DFT results

At the PBEsol level, ZrZn6 (Fm-3m, #225) (remark: doubtful) shows an electronic DOS in a window of about ±0.2 eV centered on the Fermi energy of 0.917 states/eV per atom.

At the PBEsol+SOC level, Ti2Ru (P-3m1, #164) shows an electronic DOS in a window of about ±0.2 eV centered on the Fermi energy of 0.992 states/eV per atom, a largest atomic spin magnetic moment of 0.796 Bohr magnetons and a max. abs. orbital moment on a single atom of 0.019 Bohr magnetons.

According to r2SCAN+rVV10, ZrTaAs2 (P-6m2, #187) has an electronic DOS in a window of about ±0.2 eV centered on the Fermi energy of 0.487 states/eV per atom.

At the r2SCAN level, Nb3Rh (Fm-3m) shows an electronic DOS in a window of about ±0.2 eV centered on the Fermi energy of 0.604 states/eV per atom and an avg. Fermi velocity v_F of 3.773 10⁵ m/s.